Computed values

formula, space group, functional, remark, E_form [eV/atom]
Al2Ga6TeS5Se2, Cm, PET-OMAD-S+D3(BJ) (machine-learned potential), -, -0.62
Pt2ZnSi2, C2/m, HSE06, -, -0.63
Y3LuN2Bi2, Imma, PBEsol, -, -1.36
WMoGe2Si2, Amm2, PET-MAD-S 1.6 (machine-learned potential), -, -0.15
Nb5AlSn2, I4/mcm, r2SCAN+SOC, doubtful: it includes the strain energy of another functional's geometry, -0.29
MnAuAg intermetallic, I4mm, HSE06, doubtful: it includes the strain energy of another functional's geometry, -0.21
IrAsSe, P213, vdW-DF-cx, doubtful: it includes the strain energy of another functional's geometry, -0.53
Bi2AlGaO6, Pcc2, PBEsol, -, -1.90
rubidium silver arsenide Rb3Ag3As2, R-3m, OFR2, -, -0.37
SrNbNO2, I4cm, PBEsol, -, -2.39
L10 CoNi, P4/mmm, PBEsol, -, 0.00
BaSr4Au2O8, I4/mmm, PBEsol+D3(BJ), doubtful: it includes the strain energy of another functional's geometry, -2.26
Ag2Ga2S3O, C2, HSE06, -, -0.76
AgCdInS3, Cm, r2SCAN+D3(BJ)+SOC, doubtful: it includes the strain energy of another functional's geometry, -0.68
platinum tantalum niobium telluride PtTaNbTe6, Cm, HSE06, doubtful: it includes the strain energy of another functional's geometry, -0.50
ordered In0.5Ga0.5As, Pmc21, PBEsol, -, -0.23
Cs2MgSnS4, I-42m, r2SCAN, -, -1.22
Ta2W5 intermetallic, R-3m, r2SCAN, -, -0.10
CaAgGa4 intermetallic, C2/m, PBEsol, -, -0.28
Y3Cu2Zn4, C2/m, MACE-MPA-0 (machine-learned potential), -, -0.34
Ba4Cu3 intermetallic, C2/m, PBEsol, -, 0.08
MgZnCdHgTe4, I-4, HSE06, -, -0.62
BaCa3Zr2Ti2O12, R3m, r2SCAN, -, -3.47
Pb4SnSSe4, R3m, rev-vdW-DF2, doubtful: it includes the strain energy of another functional's geometry, -0.58
In4GaPAs4, Cm, PBEsol, -, -0.21
ytterbium cobalt nickel silicide Yb2CoNi3Si4, C222, PBEsol, -, -0.79
Fr4K2I3Cl3, P-3m1, PBEsol, -, -1.75
Ba4Co4SiGe3, I4mm, SOGGA, doubtful: it includes the strain energy of another functional's geometry, -0.44
potassium osmium ruthenium oxide K2OsRuO6, R-3m, GAM, doubtful: it includes the strain energy of another functional's geometry, -0.87
Zn3Ga2Ge3N8, P-4, PBEsol, -, -0.34
ordered Sn0.6Si0.4, Imma, r2SCAN, -, 0.16
Hf3S4SeTe, Cm, r2SCAN+D3(BJ)-ATM, -, -1.67